{"compound": "tetragonal CaPdGa2Ge", "space_group": "#107", "method": "DFT (r2SCAN)", "E_form [eV/atom]": -0.64}
{"compound": "monoclinic As4SOSe4", "space_group": "#8", "method": "DFT (LDA)", "E_form [eV/atom]": -0.26}